First-principles data

## a free-standing (001) film of 6 cation layers cut from polar orthorhombic (Pca21) HfO2, polar axis c, 1×2 cell, with 2 × (OH⁻ added on the positive face and H⁺ added on the negative face), doped with 1 Si for Hf per 52 Å² cell, dopants in the middle layers
PBEsol on r2SCAN+rVV10 geometries results
remark: not checked against measurements
energy of solution of silicon from α-cristobalite, releasing monoclinic HfO$_{2}$: 1.321 eV per Si

## slab model of the orthorhombic Pca21 Hf$_{0.5}$Zr$_{0.5}$O$_{2}$ (100) surface (free-standing, 6 cation layers), polar axis c, Hf and Zr in alternate planes, 1×2 cell, bare, doped with 1 Si for Hf per 51 Å² cell, dopants in the middle layers
r2SCAN on r2SCAN+rVV10 geometries results
remark: not checked against measurements; includes the doped film's leaving its phase
energy of solution of silicon from α-cristobalite, releasing monoclinic HfO$_{2}$: 0.172 eV per Si

## a free-standing (101) film of 6 cation layers cut from tetragonal (P42/nmc) ZrO2, indexed on a 3.6 × 3.6 × 5.2 Å cell, bare, doped with 1 Si for Zr per 45 Å² cell, dopants in the second cation layer
PBEsol on r2SCAN+rVV10 geometries results
remark: not checked against measurements
energy of solution of silicon from α-cristobalite, releasing monoclinic ZrO$_{2}$: 0.640 eV per Si
doping-induced shift of the dopant-side vacuum level relative to the far-side vacuum level: 0.11 eV